Relaxed structures from a DFT study of SiI2N(C(CH3)(NCH(CH3)2))(CH(CH3)2) adsorbed on Ni/Si-terminated NiSi(010) (axes b < a < c)

They can include metastable forms and reference structures, such as a clean host or a free molecule. Learned potentials proposed many of the starting structures, and made any amorphous part.

A slab (C8H17I2N2Ni60Si61), relaxed in rev-vdW-DF2 with the first 48 atoms held:
150
Lattice="15.2252 0 0 -4.7476 11.3801 0 0 0 25" pbc="T T F"
Ni 6.304 1.151 6
Ni 13.917 1.151 6
Ni 0.941 2.584 6
Ni 8.554 2.584 6
Si 3.21 2.788 6
Si 10.822 2.788 6
Si -1.292 3.429 6
Si 6.32 3.429 6
Ni 2.184 4.944 6
Ni 9.797 4.944 6
Ni 4.434 6.378 6
Ni 12.046 6.378 6
Si -0.91 6.582 6
Si 6.702 6.582 6
Si 2.2 7.222 6
Si 9.813 7.222 6
Ni -1.936 8.738 6
Ni 5.677 8.738 6
Ni 0.314 10.171 6
Ni 7.926 10.171 6
Si 2.582 10.375 6
Si 10.195 10.375 6
Si -1.92 11.015 6
Si 5.693 11.015 6
Si 4.785 0.365 7.682
Si 12.397 0.365 7.682
Si 0.283 1.005 7.682
Si 7.895 1.005 7.682
Ni 2.552 1.209 7.682
Ni 10.164 1.209 7.682
Ni 4.801 2.643 7.682
Ni 12.414 2.643 7.682
Si 0.665 4.158 7.682
Si 8.277 4.158 7.682
Si 3.775 4.798 7.682
Si 11.388 4.798 7.682
Ni -1.569 5.003 7.682
Ni 6.044 5.003 7.682
Ni 0.681 6.436 7.682
Ni 8.294 6.436 7.682
Si 4.157 7.952 7.682
Si 11.77 7.952 7.682
Si -0.345 8.592 7.682
Si 7.268 8.592 7.682
Ni 1.924 8.796 7.682
Ni 9.537 8.796 7.682
Ni -3.439 10.229 7.682
Ni 4.174 10.229 7.682
Si -1.839 10.913 9.245
Ni 6.342 1.107 9.35
Si 3.13 2.869 9.251
Si 6.411 3.378 9.264
Si 6.633 6.649 9.285
Si 9.88 7.142 9.271
Si 10.111 10.445 9.254
Ni 13.859 1.185 9.371
Ni 8.602 2.547 9.381
Ni 0.872 2.607 9.371
Si 10.885 2.755 9.432
Si -1.349 3.466 9.402
Ni 9.832 4.89 9.378
Ni 2.134 4.973 9.365
Ni 12.078 6.326 9.355
Ni 4.369 6.415 9.411
Si -0.882 6.532 9.381
Si 2.155 7.251 9.393
Ni -1.91 8.652 9.393
Ni 5.621 8.765 9.383
Ni 0.348 10.113 9.376
Ni 7.863 10.202 9.366
Si 2.614 10.332 9.395
Si 5.64 11.043 9.402
Ni 2.56 1.183 10.728
Ni 4.81 2.662 10.761
Ni 6.057 5 10.841
Ni 9.549 8.78 10.785
Ni -3.461 10.206 10.774
Si 4.722 0.41 10.932
Ni 8.274 6.463 10.861
Si 0.305 0.92 10.955
Si 8.238 4.2 10.986
Si 3.806 4.723 10.967
Si 11.73 7.91 11.021
Si 7.291 8.572 10.981
Si 7.874 1.064 11.126
Si 0.712 4.149 11.123
Ni 0.652 6.43 11.12
Si -0.362 8.574 11.14
Ni 1.91 8.757 11.15
Si 12.469 0.391 11.151
Ni 10.182 1.168 11.166
Ni 12.408 2.695 11.237
Si 11.429 4.912 11.155
Ni -1.513 5.007 11.151
Si 4.109 7.958 11.173
Ni 4.115 10.247 11.175
Ni 1.151 2.352 12.481
Ni 4.472 6.212 12.526
Ni -2.123 8.887 12.522
Ni 8.103 10.015 12.546
Ni 0.091 10.287 12.545
Ni 14.089 0.966 12.649
Ni 6.049 1.328 12.552
Si 3.467 2.574 12.646
Ni 8.384 2.685 12.601
Si 10.598 2.97 12.619
Ni 2.34 4.634 12.613
Ni 9.639 5.087 12.552
Si 6.774 6.524 12.627
Si 9.736 7.413 12.618
Ni 5.754 8.588 12.583
Si 2.297 10.601 12.592
Si -2.052 11.217 12.616
Si -1.025 3.255 12.659
Si 6.271 3.618 12.678
Si 10.416 10.268 12.652
Si 5.914 10.816 12.657
Ni 11.911 6.503 12.791
Si -0.982 6.794 12.825
Si 2.201 6.901 12.752
N 1.462 7.353 14.294
H 2.868 8.855 14.286
C 0.103 6.852 14.578
Si -1.016 4.277 14.748
H -0.765 8.799 15.045
I 11.765 5.228 15.136
C 2.371 8.254 15.085
N 0.141 5.469 15.217
H 3.923 6.707 15.167
H 2.669 4.569 15.496
C -0.719 7.788 15.474
H 0.996 9.912 15.534
H -1.748 7.415 15.553
C 3.521 7.518 15.794
H 4.339 8.232 15.979
C 1.773 9.307 16.018
I 14.16 2.116 16.078
H 1.666 3.367 16.343
H 2.591 9.987 16.3
C 2.058 4.392 16.395
C 0.932 5.421 16.484
H 1.402 6.41 16.54
H -0.311 7.851 16.491
H 3.22 7.097 16.765
H 1.373 8.878 16.947
H 2.711 4.462 17.279
C 0.088 5.273 17.756
H -0.738 5.997 17.774
H -0.336 4.266 17.859
H 0.724 5.456 18.636

A slab (C8H17I2N2Ni60Si61), relaxed in rev-vdW-DF2 with the first 48 atoms held:
150
Lattice="15.2252 0 0 -4.7476 11.3801 0 0 0 25" pbc="T T F"
Ni 6.304 1.151 6
Ni 13.917 1.151 6
Ni 0.941 2.584 6
Ni 8.554 2.584 6
Si 3.21 2.788 6
Si 10.822 2.788 6
Si -1.292 3.429 6
Si 6.32 3.429 6
Ni 2.184 4.944 6
Ni 9.797 4.944 6
Ni 4.434 6.378 6
Ni 12.046 6.378 6
Si -0.91 6.582 6
Si 6.702 6.582 6
Si 2.2 7.222 6
Si 9.813 7.222 6
Ni -1.936 8.738 6
Ni 5.677 8.738 6
Ni 0.314 10.171 6
Ni 7.926 10.171 6
Si 2.582 10.375 6
Si 10.195 10.375 6
Si -1.92 11.015 6
Si 5.693 11.015 6
Si 4.785 0.365 7.682
Si 12.397 0.365 7.682
Si 0.283 1.005 7.682
Si 7.895 1.005 7.682
Ni 2.552 1.209 7.682
Ni 10.164 1.209 7.682
Ni 4.801 2.643 7.682
Ni 12.414 2.643 7.682
Si 0.665 4.158 7.682
Si 8.277 4.158 7.682
Si 3.775 4.798 7.682
Si 11.388 4.798 7.682
Ni -1.569 5.003 7.682
Ni 6.044 5.003 7.682
Ni 0.681 6.436 7.682
Ni 8.294 6.436 7.682
Si 4.157 7.952 7.682
Si 11.77 7.952 7.682
Si -0.345 8.592 7.682
Si 7.268 8.592 7.682
Ni 1.924 8.796 7.682
Ni 9.537 8.796 7.682
Ni -3.439 10.229 7.682
Ni 4.174 10.229 7.682
Si -1.838 10.914 9.244
Si 3.125 2.864 9.253
Si 6.412 3.377 9.261
Si 6.633 6.652 9.283
Si 9.881 7.143 9.269
Si 10.111 10.448 9.255
Ni 6.343 1.104 9.352
Ni 13.857 1.179 9.368
Ni 8.599 2.545 9.382
Ni 0.867 2.598 9.378
Si 10.875 2.754 9.42
Si -1.345 3.457 9.389
Ni 9.827 4.891 9.375
Ni 2.135 4.977 9.358
Ni 12.077 6.329 9.352
Ni 4.369 6.418 9.41
Si -0.881 6.543 9.373
Si 2.154 7.256 9.395
Ni -1.91 8.655 9.394
Ni 5.624 8.768 9.386
Ni 0.349 10.113 9.377
Ni 7.866 10.206 9.381
Si 2.617 10.33 9.399
Si 5.648 11.045 9.402
Ni 2.551 1.173 10.734
Ni 4.81 2.661 10.755
Ni 6.057 5.002 10.834
Ni 9.554 8.779 10.787
Ni -3.461 10.206 10.77
Si 4.722 0.407 10.933
Ni 8.274 6.465 10.859
Si 0.277 0.909 10.993
Si 8.235 4.202 10.982
Si 3.807 4.722 10.962
Si 11.735 7.908 11.024
Si 7.294 8.573 10.987
Si 7.883 1.06 11.128
Si 0.73 4.168 11.108
Si 11.423 4.919 11.15
Ni -1.521 5.015 11.111
Ni 0.646 6.44 11.12
Si -0.367 8.581 11.147
Si 12.539 0.402 11.2
Ni 10.195 1.16 11.171
Ni 12.395 2.692 11.207
Si 4.112 7.957 11.173
Ni 1.912 8.755 11.16
Ni 4.123 10.247 11.177
Ni 6.052 1.329 12.547
Ni 1.158 2.374 12.456
Ni 9.634 5.089 12.549
Ni 4.473 6.208 12.526
Ni -2.133 8.892 12.54
Si 3.473 2.569 12.639
Ni 8.379 2.689 12.599
Si 10.592 2.974 12.601
Si -1.028 3.237 12.557
Ni 2.352 4.632 12.617
Si 6.775 6.517 12.629
Si 9.737 7.411 12.624
Ni 5.755 8.58 12.589
Ni 8.121 9.998 12.567
Ni 0.102 10.285 12.551
Si 2.307 10.601 12.6
Si 5.936 10.805 12.641
Si -2.03 11.216 12.621
Si 6.265 3.622 12.675
Si 10.44 10.223 12.658
Ni 14.14 0.947 12.803
Ni 11.914 6.494 12.796
Si -0.986 6.797 12.829
Si 2.201 6.896 12.756
N 1.457 7.301 14.31
H 2.914 8.747 14.336
Si -1.048 4.237 14.626
C 0.105 6.794 14.582
I 11.757 5.146 15.143
C 2.367 8.181 15.125
N 0.138 5.372 15.152
H -0.759 8.713 15.151
H 3.874 6.601 15.282
H 2.666 4.467 15.418
C -0.708 7.683 15.529
H 1.009 9.873 15.48
I 14.124 1.792 15.615
H -1.735 7.306 15.601
C 3.462 7.421 15.889
C 1.76 9.272 16.009
H 1.637 3.199 16.125
H 4.287 8.116 16.114
C 2.03 4.215 16.281
H 2.579 9.949 16.296
C 0.899 5.231 16.428
H -0.287 7.696 16.544
H 1.354 6.216 16.589
H 3.106 7.011 16.846
H 1.322 8.879 16.936
H 2.658 4.203 17.185
H -0.434 3.942 17.599
C 0.011 4.946 17.644
H -0.802 5.68 17.726
H 0.615 4.995 18.563

A slab (C8H17I2N2Ni60Si61), relaxed in rev-vdW-DF2 with the first 48 atoms held:
150
Lattice="15.2252 0 0 -4.7476 11.3801 0 0 0 25" pbc="T T F"
Ni 6.304 1.151 6
Ni 13.917 1.151 6
Ni 0.941 2.584 6
Ni 8.554 2.584 6
Si 3.21 2.788 6
Si 10.822 2.788 6
Si -1.292 3.429 6
Si 6.32 3.429 6
Ni 2.184 4.944 6
Ni 9.797 4.944 6
Ni 4.434 6.378 6
Ni 12.046 6.378 6
Si -0.91 6.582 6
Si 6.702 6.582 6
Si 2.2 7.222 6
Si 9.813 7.222 6
Ni -1.936 8.738 6
Ni 5.677 8.738 6
Ni 0.314 10.171 6
Ni 7.926 10.171 6
Si 2.582 10.375 6
Si 10.195 10.375 6
Si -1.92 11.015 6
Si 5.693 11.015 6
Si 4.785 0.365 7.682
Si 12.397 0.365 7.682
Si 0.283 1.005 7.682
Si 7.895 1.005 7.682
Ni 2.552 1.209 7.682
Ni 10.164 1.209 7.682
Ni 4.801 2.643 7.682
Ni 12.414 2.643 7.682
Si 0.665 4.158 7.682
Si 8.277 4.158 7.682
Si 3.775 4.798 7.682
Si 11.388 4.798 7.682
Ni -1.569 5.003 7.682
Ni 6.044 5.003 7.682
Ni 0.681 6.436 7.682
Ni 8.294 6.436 7.682
Si 4.157 7.952 7.682
Si 11.77 7.952 7.682
Si -0.345 8.592 7.682
Si 7.268 8.592 7.682
Ni 1.924 8.796 7.682
Ni 9.537 8.796 7.682
Ni -3.439 10.229 7.682
Ni 4.174 10.229 7.682
Si 3.078 2.91 9.193
Si 6.449 3.291 9.205
Si 6.6 6.696 9.216
Si 9.93 7.128 9.224
Si 10.095 10.47 9.226
Si -1.81 10.89 9.206
Ni 6.373 1.022 9.446
Ni 13.839 1.192 9.365
Ni 8.602 2.491 9.398
Ni 0.839 2.637 9.365
Si 10.871 2.711 9.427
Si -1.386 3.475 9.421
Ni 9.843 4.863 9.352
Ni 2.099 5.007 9.397
Ni 12.102 6.31 9.419
Ni 4.346 6.43 9.362
Si -0.853 6.518 9.433
Ni -1.892 8.648 9.365
Ni 5.597 8.783 9.396
Ni 0.373 10.089 9.377
Ni 7.846 10.213 9.368
Si 5.607 11.059 9.434
Si 2.109 7.301 9.459
Si 2.653 10.273 9.455
Ni 2.55 1.197 10.616
Ni 4.776 2.625 10.626
Ni 6.07 4.985 10.625
Ni 8.295 6.449 10.687
Ni 9.572 8.787 10.712
Ni -3.451 10.244 10.724
Si 0.295 0.959 10.926
Si 8.216 4.192 10.925
Si 3.84 4.73 10.898
Si 7.334 8.525 10.92
Si 4.669 0.324 10.955
Si 11.729 8.003 10.97
Si 12.477 0.356 11.167
Ni 10.162 1.151 11.241
Ni 12.34 2.646 11.243
Si 0.687 4.125 11.185
Si 11.328 4.827 11.169
Ni -1.581 4.919 11.239
Si 4.225 7.91 11.184
Si -0.381 8.764 11.217
Si 7.857 0.989 11.268
Ni 0.616 6.458 11.256
Ni 1.939 8.762 11.341
Ni 4.107 10.214 11.303
Si 3.516 2.686 12.525
Ni 4.739 6.052 12.537
Ni 8.177 9.9 12.543
Ni 14.114 0.892 12.637
Ni 5.902 1.464 12.558
Ni 1.231 2.26 12.551
Ni 8.254 2.756 12.61
Si 6.156 3.819 12.613
Ni 2.376 4.68 12.563
Ni 9.472 5.173 12.565
Si 7.059 6.441 12.646
Ni 11.773 6.516 12.596
Si -1.246 6.821 12.588
Si 2.475 6.887 12.64
Si 9.65 7.507 12.647
Ni 5.901 8.465 12.586
Si 5.991 10.717 12.619
Si -2.296 11.377 12.558
Si 10.488 3.028 12.696
Si -1.022 3.126 12.711
Ni -2.273 9.024 12.657
Si 10.477 10.219 12.661
Ni -0.046 10.486 12.945
Si 2.286 10.559 12.926
H 3.786 8.727 14.007
Si 5.021 0.778 14.45
N 2.885 10.422 14.73
I -0.82 8.957 14.95
H 8.111 2.839 15.018
C 3.648 9.153 15.016
H 5.675 8.458 15.193
H 1.862 7.933 15.303
H 5.564 10.219 15.301
N 6.409 0.842 15.633
C 5.066 9.286 15.597
C 2.633 11.291 15.724
H 5.764 2.783 15.813
C 2.816 8.143 15.804
H 3.38 7.2 15.87
I 3.101 1.422 15.998
C 7.859 2.847 16.093
C 6.514 2.171 16.344
H 7.799 3.9 16.406
H 8.684 2.379 16.648
H 5.089 9.2 16.692
H 9.226 0.101 16.838
H 2.594 8.477 16.829
C 3.423 11.229 17.003
H 3.385 10.215 17.417
H 7.753 0.52 17.75
C 6.111 2.182 17.829
H 5.394 1.385 18.062
H 5.623 3.14 18.057
H 6.978 2.095 18.498

A slab (C8H17I2N2Ni60Si61), relaxed in rev-vdW-DF2 with the first 48 atoms held:
150
Lattice="15.2252 0 0 -4.7476 11.3801 0 0 0 25" pbc="T T F"
Ni 6.304 1.151 6
Ni 13.917 1.151 6
Ni 0.941 2.584 6
Ni 8.554 2.584 6
Si 3.21 2.788 6
Si 10.822 2.788 6
Si -1.292 3.429 6
Si 6.32 3.429 6
Ni 2.184 4.944 6
Ni 9.797 4.944 6
Ni 4.434 6.378 6
Ni 12.046 6.378 6
Si -0.91 6.582 6
Si 6.702 6.582 6
Si 2.2 7.222 6
Si 9.813 7.222 6
Ni -1.936 8.738 6
Ni 5.677 8.738 6
Ni 0.314 10.171 6
Ni 7.926 10.171 6
Si 2.582 10.375 6
Si 10.195 10.375 6
Si -1.92 11.015 6
Si 5.693 11.015 6
Si 4.785 0.365 7.682
Si 12.397 0.365 7.682
Si 0.283 1.005 7.682
Si 7.895 1.005 7.682
Ni 2.552 1.209 7.682
Ni 10.164 1.209 7.682
Ni 4.801 2.643 7.682
Ni 12.414 2.643 7.682
Si 0.665 4.158 7.682
Si 8.277 4.158 7.682
Si 3.775 4.798 7.682
Si 11.388 4.798 7.682
Ni -1.569 5.003 7.682
Ni 6.044 5.003 7.682
Ni 0.681 6.436 7.682
Ni 8.294 6.436 7.682
Si 4.157 7.952 7.682
Si 11.77 7.952 7.682
Si -0.345 8.592 7.682
Si 7.268 8.592 7.682
Ni 1.924 8.796 7.682
Ni 9.537 8.796 7.682
Ni -3.439 10.229 7.682
Ni 4.174 10.229 7.682
Ni 13.888 1.143 9.332
Ni 8.561 2.55 9.347
Si 3.173 2.824 9.315
Si 10.817 2.779 9.345
Si -1.318 3.416 9.34
Si 6.35 3.374 9.315
Ni 9.797 4.926 9.338
Si 6.681 6.602 9.322
Si 9.846 7.204 9.328
Si 10.153 10.376 9.306
Si -1.888 10.971 9.309
Ni 6.318 1.094 9.435
Ni 0.911 2.599 9.362
Ni 2.162 4.979 9.385
Ni 4.41 6.401 9.355
Ni 12.052 6.369 9.377
Si -0.905 6.599 9.369
Si 2.16 7.282 9.422
Ni -1.929 8.713 9.359
Ni 5.663 8.734 9.379
Ni 0.333 10.143 9.359
Ni 7.907 10.162 9.355
Si 2.61 10.317 9.416
Si 5.664 10.999 9.374
Ni 2.522 1.194 10.916
Ni 6.082 4.979 10.927
Ni 8.31 6.423 10.944
Ni -3.465 10.207 10.922
Si 4.7 0.318 11.024
Si 12.431 0.374 11.046
Si 0.255 0.974 10.987
Ni 4.784 2.64 10.969
Ni 12.373 2.652 11.037
Si 0.581 4.198 11.033
Si 8.282 4.155 11.004
Si 3.829 4.788 10.977
Ni -1.617 4.98 11.005
Si 7.345 8.56 11.007
Ni 9.596 8.771 11.006
Si 7.971 0.977 11.06
Ni 10.21 1.187 11.052
Si 11.341 4.784 11.055
Ni 0.635 6.501 11.106
Si 4.182 7.962 11.077
Si 11.805 7.952 11.073
Si -0.346 8.717 11.143
Ni 4.159 10.234 11.196
Ni 1.941 8.847 11.261
Ni 6.243 1.209 12.479
Ni 0.879 2.535 12.504
Si 3.102 2.852 12.495
Ni 2.164 4.88 12.478
Ni 4.507 6.277 12.539
Ni 5.768 8.649 12.537
Ni 13.929 1.115 12.587
Ni 8.508 2.587 12.577
Ni 9.717 4.927 12.607
Ni 11.955 6.336 12.598
Si -1.059 6.618 12.62
Si 2.342 7.075 12.626
Ni 8.001 10.112 12.558
Si 5.883 10.929 12.637
Si -2.117 11.076 12.627
Si 10.764 2.867 12.707
Si -1.266 3.389 12.691
Si 6.391 3.485 12.668
Si 6.782 6.581 12.671
Si 9.819 7.204 12.692
Ni -1.994 8.78 12.705
Si 10.253 10.458 12.689
Ni 0.168 10.393 12.933
Si 2.535 10.497 12.92
H 4.053 8.613 14.034
Si 5.356 0.712 14.384
N 3.1 10.282 14.761
I -0.569 9.012 15.039
C 3.885 9.028 15.049
H 8.504 2.597 15.182
H 2.098 7.797 15.319
H 5.92 8.376 15.267
H 5.771 10.132 15.377
I 3.362 1.73 15.639
N 6.637 0.715 15.657
C 5.288 9.187 15.662
H 6.105 2.693 15.798
H 3.633 7.029 15.788
C 3.07 7.976 15.799
C 2.829 11.128 15.765
C 8.168 2.637 16.232
C 6.773 2.035 16.38
H 8.131 3.697 16.522
H 2.882 8.245 16.85
H 5.288 9.097 16.757
H 8.921 2.145 16.863
H 4.606 11.282 16.991
C 3.546 11.017 17.084
H 3.491 9.989 17.456
H 7.825 0.278 17.828
C 6.251 2.059 17.825
H 5.424 1.352 17.968
H 5.869 3.066 18.047
H 7.037 1.844 18.563
